germanium-doped wurtzite GaN (12.5% of the cation sites) with 4.17% compensating cation vacancies, fully relaxed, single Ga40Ge6N48 SQS | PBEsol (remark: not checked against measurements) | lattice constant a: 3.179 Å | lattice constant c: 5.172 Å
amorphous multicomponent oxide with In, Ga and Zn cations in a mole ratio of 4:2:3, In atom (neighbours O at 2.08, 2.12, 2.12, 2.18 and 2.22 Å; nearest metal In at 3.21 Å; 4.5 Å from the defect) at an O vacancy (charge +1; the missing O was bonded to 3 In; nearest metals In at 2.1 Å, In at 2.1 Å, In at 2.5 Å, Zn at 2.9 Å and In at 3.3 Å) | HSE06 on r²SCAN geometries (remark: not checked against measurements; a learned potential made the glass; it may ionize in a larger cell; this method's Ga and In couplings were 30 to 70% too small in two measured radicals; the isotropic part lacks core polarization; this form is never the stable one in HSE06) | isotropic ¹¹⁵In hyperfine coupling: 193 MHz | principal ¹¹⁵In hyperfine value (smallest in size): 192 MHz | principal ¹¹⁵In hyperfine value (middle in size): 192 MHz | principal ¹¹⁵In hyperfine value (largest in size): 196 MHz